Computed values

Crystal  Space group  Case  Method  Remark  Result
PtAg2  P2/m  (100) surface, 13.9 Å film  r²SCAN+SOC  -  surface energy 1.1 J/m²
MnAl  -  (100) film, slab thickness of about 8 Å, indexed in the ordered cell, Al atoms nearest the surface replaced with Ga  GGA-PBEsol  -  net moment 1.2 μB per atom
Ca2RuRh3Si4  P-4m2, #115  neutral Ca-site vacancy (V_Ca), vs. pure elements, 30 atoms/cell  OFR2  doubtful: it includes the strain energy of another functional's geometry  defect formation energy 3.6 eV
Ti2Pd3  C2/m, #12  In atom occupying a Ti lattice site (In_Ti), on 1 of 12 sublattice sites  r²SCAN+D3(BJ)-ATM  doubtful: it includes the strain energy of another functional's geometry  substitution energy -0.1 eV
Cr2AgS4  C2/m, #12  -  PET-OMat-S (machine-learned potential)  without LO-TO splitting  top optical phonon 319 cm⁻¹
In3Se2S2  Imma, #74  -  GGA-PBEsol  -  energy of formation -0.5 eV per atom
YNbSi  I4/mmm, #139  -  PBEsol+DMFT  -  largest lasting moment of a d shell in the paramagnet 0.138 μB; largest instantaneous moment of a d shell 1.731 μB; mass enhancement of the quasiparticles 1.041
NaSe  P63/mmc  As substituting for Se, 1 in 16  GGA-PBEsol  -  substitution energy 1.5 eV
Fe5Ga(100) slab  Cmmm, #65  t_film = 5.9 Å  r²SCAN  -  mean distance to the nearest neighbour 2.479 Å; distance between the film's outermost nuclei 4.161 Å; shortest distance between two atoms 2.459 Å
TiNb2TaC4  P4/mmm  -  r²SCAN  -  lattice constant a 4.442 Å; lattice constant c 4.443 Å
Y4SiAs2Se  I-4m2  (100) surface, 14.3 Å film  MACE-MPA-0 (machine-learned potential)  -  surface energy 0.7 J/m²
SrNiAgGe  P4/nmm  (100) surface, 7.9 Å film  LDA  -  work function 2.7 eV
Ga3P2As  Cc  (010) surface, 17.5 Å film  TASK  -  electron affinity 3.6 eV
CaMg4Rh  Pmma, #51  neutral antisite Mg on the Ca sublattice (Mg_Ca), 24 atoms/cell  r²SCAN  -  largest shift of a host atom 0.108 Å
Nb2IrCo3  P63/mmc  neutral Nb vacancy, 36-atom cell  r²SCAN  -  spin polarisation near the Fermi level -13.60 %; largest spin moment on one atom 1.668 μB
Pt3Ir2Co  Cmmm, #65  -  MACE-MPA-0 (machine-learned potential)  -  energy of formation 0.1 eV per atom